Calculations on a sheet of HfTaS2Se2 with GGA-PBE yield a work function of 4.97 eV.